First-principles data

According to harmonic transition-state theory on RPBE//rev-vdW-DF2, the step BCl* + H* → HCl* + B* on the (321) facet of Mo (remark: only an estimate, as no saddle converged) has a common logarithm of the rate constant of the forward reaction in s⁻¹ per site, at 200 °C and unit coverages of -17.5, a common logarithm of the rate constant of the forward reaction in s⁻¹ per site, at 300 °C and unit coverages of -12.0, a common logarithm of the rate constant of the forward reaction in s⁻¹ per site, at 400 °C and unit coverages of -8.2 and a log₁₀(k_−1/s⁻¹), reverse step, per site with θ = 1 for each reacting adsorbate, T = 300 °C of 4.7.
At the harmonic transition-state theory on RPBE//rev-vdW-DF2 level, the reaction CH4* → CH3* + H* on Ir(111) precovered with 7.8 CH3 per nm² (1.03 nm² cell) (remark: the barrier may be too high, as the path starts above the reactants' lowest state) shows a base-10 logarithm of the forward reaction rate constant in s⁻¹ at 200 °C of -18.4, a base-10 logarithm of the forward reaction rate constant in s⁻¹ at 300 °C of -13.6, a base-10 logarithm of the forward reaction rate constant in s⁻¹ at 400 °C of -10.2, a log₁₀(k_−1/s⁻¹), reverse step, per site with θ = 1 for each reacting adsorbate, T = 300 °C of 8.6 and a log10 γ (reaction probability per gas-phase collision with the surface, no blocking by the layer, 300 °C) of -26.6.
At the harmonic transition-state theory on optB88-vdW//rev-vdW-DF2 level, the reaction CF2* → CF* + F* on Ru(0001) precovered with 3.9 C per nm² (1.02 nm² cell) (remark: the same calculation in rev-vdW-DF2 missed its lab check on clean surfaces' barriers; the search may have missed a lower arrangement of the layer) shows a base-10 logarithm of the forward reaction rate constant in s⁻¹ at 200 °C of 10.6, a base-10 logarithm of the forward reaction rate constant in s⁻¹ at 300 °C of 11.0, a base-10 logarithm of the forward reaction rate constant in s⁻¹ at 400 °C of 11.2 and a log₁₀(k_−1/s⁻¹), reverse step, per site with θ = 1 for each reacting adsorbate, T = 300 °C of 5.3.
At the harmonic transition-state theory on rev-vdW-DF2 level, the reaction Hacac* → acac* + H* on Al-terminated θ-CuAl2(001) (Hacac: acetylacetone (enol), acac: acetylacetonate) (remark: this method missed its lab check on barriers) shows a base-10 logarithm of the forward reaction rate constant in s⁻¹ at 200 °C of 11.9, a base-10 logarithm of the forward reaction rate constant in s⁻¹ at 300 °C of 12.1, a base-10 logarithm of the forward reaction rate constant in s⁻¹ at 400 °C of 12.3 and a base-10 logarithm of the reactive sticking coefficient at 300 °C of 0.0.
At the harmonic transition-state theory on r2SCAN+rVV10//rev-vdW-DF2 level, the elementary step Rh(CH₂CHCH₂)(CO)₂* + O* → Rh(CO)₂* + CH₂CH(CH₂)O* on Rh(211) (remark: the same calculation in rev-vdW-DF2 missed its lab check on barriers; a lower path, on which other bonds change too, may exist; the slab's lower magnetic state isn't used) shows a common logarithm of the rate constant of the forward reaction in s⁻¹ per site, at 200 °C and unit coverages of -13.5, a common logarithm of the rate constant of the forward reaction in s⁻¹ per site, at 300 °C and unit coverages of -9.0, a common logarithm of the rate constant of the forward reaction in s⁻¹ per site, at 400 °C and unit coverages of -5.8 and a log₁₀(k_−1/s⁻¹), reverse step, per site with θ = 1 for each reacting adsorbate, T = 300 °C of 1.1.
According to harmonic transition-state theory on rev-vdW-DF2, the reaction SiI2OC(CH3)(CHC(CH3)(O))* → SiIOC(CH3)(CHC(CH3)(O))* + I* on Ni/Si-terminated NiSi(111) (remark: this method missed its lab check on barriers; no saddle was found on the path) has a base-10 logarithm of the forward reaction rate constant in s⁻¹ at 200 °C of 11.8, a base-10 logarithm of the forward reaction rate constant in s⁻¹ at 300 °C of 12.2, a base-10 logarithm of the forward reaction rate constant in s⁻¹ at 400 °C of 12.6 and a log₁₀(k_−1/s⁻¹), reverse step, per site with θ = 1 for each reacting adsorbate, T = 300 °C of 8.1.